Relaxed structures from a DFT study of these cases:
- the sublimation Ag4(C6H14PSSe)4(s) → Ag4(C6H14PSSe)4(g) (C6H14PSSe has SMILES CC(C)P(=S)([Se-])C(C)C); molecular crystal, an ordered model of a disordered crystal
- the sublimation 1/4 Ag4(C6H14PSSe)4(s) → AgC6H14PSSe(g) (C6H14PSSe has SMILES CC(C)P(=S)([Se-])C(C)C); molecular crystal, an ordered model of a disordered crystal
- solid Ag4(C6H14PSSe)4 (C6H14PSSe has SMILES CC(C)P(=S)([Se-])C(C)C); molecular crystal, an ordered model of a disordered crystal
- gaseous Ag4(C6H14PSSe)4 (C6H14PSSe has SMILES CC(C)P(=S)([Se-])C(C)C); an ordered model of a disordered crystal
- gaseous AgC6H14PSSe, the monomer of Ag4(C6H14PSSe)4 (C6H14PSSe has SMILES CC(C)P(=S)([Se-])C(C)C); an ordered model of a disordered crystal

They can include metastable forms, forms that only their symmetry keeps from distorting, and reference structures, such as a clean host or a free molecule. Many lattices were held, and may come from another functional.

The crystal (Ag4(C6H14PSSe)4), relaxed in rev-vdW-DF2 with the lattice free:
{"group": "P2_1/c", "cell": {"a": 11.053, "b": 16.434, "c": 23.064, "beta": 101.46}, "sites": [["Ag", "4e", 0.1488, 0.6878, 0.4715], ["Ag", "4e", 0.1755, 0.6812, 0.0687], ["Ag", "4e", 0.3438, 0.6802, 0.9851], ["Ag", "4e", 0.3569, 0.6765, 0.5713], ["C", "4e", 0.011, 0.6546, 0.6884], ["C", "4e", 0.0263, 0.0286, 0.3466], ["C", "4e", 0.0408, 0.7427, 0.7078], ["C", "4e", 0.0461, 0.5183, 0.6082], ["C", "4e", 0.0487, 0.5623, 0.8381], ["C", "4e", 0.0739, 0.0369, 0.1629], ["C", "4e", 0.1147, 0.0105, 0.0606], ["C", "4e", 0.1283, 0.1393, 0.8284], ["C", "4e", 0.1338, 0.1012, 0.5883], ["C", "4e", 0.1651, 0.1479, 0.5359], ["C", "4e", 0.1773, 0.5786, 0.8257], ["C", "4e", 0.2249, 0.121, 0.646], ["C", "4e", 0.2324, 0.5969, 0.3176], ["C", "4e", 0.2843, 0.1629, 0.2819], ["C", "4e", 0.34, 0.1523, 0.1165], ["C", "4e", 0.3524, 0.1563, 0.0082], ["C", "4e", 0.3721, 0.5878, 0.3379], ["C", "4e", 0.4069, 0.1204, 0.0688], ["C", "4e", 0.4127, 0.0016, 0.8415], ["C", "4e", 0.4218, 0.1706, 0.2803], ["C", "4e", 0.4567, 0.2424, 0.7667], ["C", "4e", 0.4593, 0.0083, 0.5824], ["C", "4e", 0.4659, 0.0285, 0.3607], ["C", "4e", 0.4669, 0.525, 0.8063], ["H", "4e", 0.0023, 0.2147, 0.3273], ["H", "4e", 0.0043, 0.7446, 0.248], ["H", "4e", 0.0207, 0.0202, 0.1967], ["H", "4e", 0.0222, 0.0859, 0.6989], ["H", "4e", 0.038, 0.0621, 0.3066], ["H", "4e", 0.0511, 0.1005, 0.1498], ["H", "4e", 0.0523, 0.6139, 0.725], ["H", "4e", 0.0544, 0.0202, 0.9101], ["H", "4e", 0.0674, 0.5415, 0.1462], ["H", "4e", 0.0847, 0.0726, 0.0461], ["H", "4e", 0.0934, 0.0531, 0.3845], ["H", "4e", 0.0974, 0.5295, 0.5216], ["H", "4e", 0.101, 0.133, 0.4943], ["H", "4e", 0.1336, 0.0352, 0.5789], ["H", "4e", 0.141, 0.7459, 0.2177], ["H", "4e", 0.151, 0.0754, 0.84], ["H", "4e", 0.1621, 0.214, 0.5434], ["H", "4e", 0.1714, 0.1551, 0.7906], ["H", "4e", 0.1714, 0.1776, 0.8663], ["H", "4e", 0.173, 0.0342, 0.183], ["H", "4e", 0.184, 0.5652, 0.3484], ["H", "4e", 0.1915, 0.5431, 0.787], ["H", "4e", 0.1919, 0.6434, 0.8171], ["H", "4e", 0.2038, 0.6612, 0.3156], ["H", "4e", 0.2039, 0.5702, 0.2731], ["H", "4e", 0.2076, 0.1826, 0.6614], ["H", "4e", 0.2147, 0.0112, 0.0784], ["H", "4e", 0.2197, 0.0769, 0.6814], ["H", "4e", 0.2287, 0.187, 0.2403], ["H", "4e", 0.2395, 0.1515, 0.0999], ["H", "4e", 0.248, 0.5602, 0.8641], ["H", "4e", 0.2539, 0.1396, 0.9955], ["H", "4e", 0.2557, 0.0994, 0.2864], ["H", "4e", 0.2593, 0.1321, 0.5305], ["H", "4e", 0.2613, 0.1983, 0.3188], ["H", "4e", 0.3197, 0.1197, 0.6379], ["H", "4e", 0.3579, 0.2233, 0.0093], ["H", "4e", 0.3598, 0.1151, 0.157], ["H", "4e", 0.3602, 0.0098, 0.5838], ["H", "4e", 0.3673, 0.2157, 0.1279], ["H", "4e", 0.3701, 0.0384, 0.3665], ["H", "4e", 0.3729, 0.0322, 0.7994], ["H", "4e", 0.3791, 0.0337, 0.8772], ["H", "4e", 0.3998, 0.1335, 0.9737], ["H", "4e", 0.4014, 0.504, 0.7667], ["H", "4e", 0.402, 0.0532, 0.0658], ["H", "4e", 0.4033, 0.224, 0.7232], ["H", "4e", 0.4172, 0.621, 0.3062], ["H", "4e", 0.4352, 0.1998, 0.8002], ["H", "4e", 0.4402, 0.0262, 0.7042], ["H", "4e", 0.4412, 0.588, 0.8153], ["H", "4e", 0.4444, 0.7368, 0.7342], ["H", "4e", 0.4445, 0.1294, 0.2461], ["H", "4e", 0.4704, 0.5271, 0.0433], ["H", "4e", 0.4864, 0.5092, 0.6512], ["H", "4e", 0.4903, 0.0712, 0.5771], ["P", "4e", 0.0248, 0.625, 0.9018], ["P", "4e", 0.0922, 0.6245, 0.6289], ["P", "4e", 0.4258, 0.6432, 0.4085], ["P", "4e", 0.4775, 0.6321, 0.1511], ["S", "4e", 0.0361, 0.7428, 0.8794], ["S", "4e", 0.2756, 0.6294, 0.66], ["S", "4e", 0.3025, 0.6283, 0.1638], ["S", "4e", 0.3973, 0.7374, 0.8923], ["Se", "4e", 0.0105, 0.7034, 0.5518], ["Se", "4e", 0.1608, 0.5762, 0.9799], ["Se", "4e", 0.3286, 0.5833, 0.4748], ["Se", "4e", 0.4777, 0.2078, 0.4228]]}

A free molecule (4 Ag, 24 C, 56 H, 4 P, 4 S and 4 Se atoms), relaxed in rev-vdW-DF2:
96
pbc="F F F"
H -6.047 -1.549 -3.543
H -6.28 -0.167 -2.449
H -5.406 -1.616 -1.883
H -3.145 -2.259 -3.011
H -3.817 -2.002 -4.643
H -2.357 -1.112 -4.121
H -5.893 3.418 -2.132
H -5.721 2.05 -3.254
H -4.383 3.214 -3.057
H -3.144 3.361 -0.749
H -3.582 2.212 0.546
H -4.73 3.488 0.06
H 3.561 4.654 -0.441
H 3.602 2.96 0.116
H 2.134 3.609 -0.667
H 4.251 3.808 2.511
H 3.286 5.104 3.267
H 4.244 5.447 1.81
H -0.637 5.039 3.096
H 0.964 5.8 3.301
H -0.02 5.401 4.727
H -0.234 3.025 5.561
H 0.364 1.664 4.569
H -1.025 2.629 4.012
H 2.9 -2.138 5.211
H 1.858 -0.924 4.412
H 2.867 -2.016 3.432
H 2.191 -4.521 3.184
H 0.898 -5.18 4.222
H 2.414 -4.604 4.948
H -2.455 -3.21 4.748
H -1.2 -4.41 5.161
H -2.711 -4.936 4.386
H -3.022 -2.767 2.226
H -3.179 -4.527 1.983
H -2.061 -3.585 0.963
H 2.565 -3.554 -1.593
H 4.348 -3.615 -1.601
H 3.509 -2.237 -0.842
H 4.36 -3.929 -4.064
H 3.635 -2.744 -5.174
H 2.586 -3.812 -4.203
H 3.652 0.753 -6.132
H 4.418 -0.452 -5.073
H 3.852 1.099 -4.397
H 1.303 1.646 -4.433
H 0.135 0.372 -4.86
H 1.151 1.115 -6.129
H -4.425 0.332 -4.074
H -5.388 1.253 -0.888
H 1.774 5.165 1.254
H 1.837 3.703 4.382
H 0.545 -2.91 5.246
H -0.792 -4.838 2.713
H 4.407 -1.58 -3.079
H 2.043 -1.125 -5.554
S -0.984 -0.821 3.502
S 0.335 -2.037 -3.105
S -1.813 1.545 -2.869
S 2.463 1.313 2.473
Se -2.97 -0.76 -0.253
Se -0.472 2.895 0.929
Se 0.959 -2.733 1.038
Se 2.483 0.598 -1.714
C -5.571 -0.954 -2.747
C -3.329 -1.503 -3.79
C -5.183 2.674 -2.526
C -3.971 2.78 -0.312
C 2.961 3.85 0.016
C 3.62 4.687 2.306
C 0.27 5.057 3.721
C -0.055 2.679 4.531
C 2.25 -1.948 4.341
C 1.678 -4.408 4.152
C -1.957 -4.133 4.413
C -2.468 -3.686 1.98
C 3.478 -2.944 -1.684
C 3.52 -3.227 -4.193
C 3.623 0.305 -5.126
C 1.134 0.773 -5.082
C -4.241 -0.394 -3.26
C -4.599 1.863 -1.364
C 2.456 4.305 1.386
C 0.885 3.658 3.822
C 1.128 -2.988 4.309
C -1.368 -3.942 3.011
C 3.511 -2.225 -3.034
C 2.229 -0.276 -4.871
P -3.357 0.625 -1.982
P 1.402 2.987 2.168
P -0.123 -2.561 3.002
P 2.078 -1.051 -3.189
Ag -1.197 0.417 1.326
Ag -0.544 -1.558 -0.802
Ag 0.051 1.393 -1.192
Ag 1.69 -0.252 0.667

A free molecule (1 Ag, 6 C, 14 H, 1 P, 1 S and 1 Se atoms), relaxed in rev-vdW-DF2:
24
pbc="F F F"
H 1.56 -2.429 -2.231
H -0.222 -2.325 -2.201
H 0.736 -1.005 -2.926
H -0.22 -2.617 0.409
H 0.911 -1.639 1.384
H 1.539 -2.843 0.238
H 1.229 2.288 0.61
H 1.812 0.732 1.263
H 1.092 1.939 2.352
H -1.387 2.331 2.43
H -2.471 1.553 1.244
H -1.339 2.829 0.716
H 1.715 -0.469 -0.686
H -0.547 0.062 1.813
S -2.378 -0.757 -0.666
Ag -2.624 0.888 -2.543
Se -0.25 1.789 -2.067
C 0.707 -1.742 -2.111
C 0.748 -2.092 0.396
C 1.023 1.494 1.346
C -1.465 1.969 1.393
C 0.786 -1.066 -0.741
C -0.381 0.921 1.136
P -0.573 0.188 -0.558
